1. NbMoN2 [Pnnm]: PBE density 8.604 g/cm³, mean distance to the nearest neighbour 2.201 Å